Computed values

| compound | space group | case | functional | remark | result |
|---|---|---|---|---|---|
| bare amorphous Al2O3 | - | reaction SiMe3(NMe2) → SiMe3* + NMe2* (SiMe3(NMe2) = (dimethylamino)trimethylsilane), 1.11 nm² cell, gas at 10 Pa | transition-state theory on ωB97M-V//r2SCAN+rVV10 | r2SCAN+rVV10 missed its lab check on sticking probabilities; one patch of a glass that a learned potential made; the product can fall back, so it assumes a further step that takes 1 s | log10 of the site-normalized net reaction rate in s⁻¹ at 150 °C, with competing channels neglected 4.1; log10 of the site-normalized net reaction rate in s⁻¹ at 250 °C, with competing channels neglected 3.7; log10 of the site-normalized net reaction rate in s⁻¹ at 350 °C, with competing channels neglected 3.0; log10 of the site-normalized net reaction rate in s⁻¹ at 450 °C, with competing channels neglected 1.0 |
| monoclinic HfO₂ | - | hafnium-site ruthenium, spin-polarized, total moment 2 μB at charge state 0 and 1 μB at charge state -1 | HISS | this method missed its lab check | acceptor ionization energy (-/0) 3.12 eV; acceptor level (-/0) below Ec 3.45 eV |
| bixbyite In₂O₃ | Ia3̄ | indium-site yttrium, indium site of C2 point symmetry, uncharged defect | DFT-r2SCAN | - | off-center displacement of Y 0.00 Å |
| free-standing (101)-oriented anatase TiO₂ film (I41/amd, 4 cation layers thick) | - | 2×1 lateral supercell (A = 39 Å²), top and bottom surfaces each carrying 5 H₂O | PBEsol on r2SCAN+rVV10 geometries | the same calculation in r2SCAN+rVV10 missed its lab check | surface formation energy (mean of both faces, relative to the crystal and free H2O at 0 K) -1.1 J m⁻²; energy of adsorption on the initially bare film, per H₂O (negative when energetically favoured) -0.803 eV |